Computed values

low-density a-InGaZnO4 (ρ = 4.75 g/cm³), O atom (bonded to 1 In, 1 Ga and 1 Zn; 2.91 Å from the defect) at an O vacancy holding two H (charge +2; as one H on metal and a hydroxyl; the missing O was bonded to 2 In, 1 Ga and 1 Zn; nearest metals Ga at 1.9 Å, In at 2.2 Å, In at 2.6 Å, Zn at 2.6 Å and Zn at 3.5 Å)
functional: r2SCAN
remark: such values missed their lab check; a learned potential made the glass
quadrupole coupling C_Q of ¹⁷O: 6.39 MHz
field-gradient asymmetry η: 0.36